formula; symmetry; functional; result
Zr3Ru2Cu; Cmmm; PET-OMat-S (machine-learned potential); lowest optical phonon at the zone centre (negative if imaginary) 62.90 cm⁻¹
Ga3AlP2As2; Fmm2; HSE06; longest distance from P to its first shell of neighbours 2.385 Å